Simulation summary

formula & method & remark & result \\
\hline
S-substitutional Ga in freestanding ML 2H-WS$_2$ & rev-vdW-DF2 & not checked against measurements & formation energy of the neutral defect relative to solid Ga and α-S 3.42 eV \\
niobium occupying one molybdenum site in a single layer of 2H-MoS$_2$ in vacuum with both in-plane lattice constants expanded by 4% & r²SCAN+rVV10 & not checked against measurements & ΔH$_f$ of the neutral defect from bcc Nb and bcc Mo -1.05 eV \\
Al on W's site in free-standing monolayer 2H-WSe2 & rev-vdW-DF2 & a lower bound, as the guest's own compounds aren't counted; not checked against measurements & E$_f$ (q = 0, W-rich, μ_Al = μ(fcc Al)) 2.46 eV; E$_f$ (q = 0, Se-rich, μ_Al = μ(fcc Al)) 0.98 eV \\
Ge-for-B substitution in a suspended h-BN monolayer & HSE06 & depends on the cell's size; a lower bound, as the guest's own compounds aren't counted; not checked against measurements & formation energy at q = 0 under boron-rich conditions with diamond-cubic germanium as the Ge source 4.87 eV; formation energy at q = 0 under nitrogen-rich conditions with diamond-cubic germanium as the Ge source 2.20 eV \\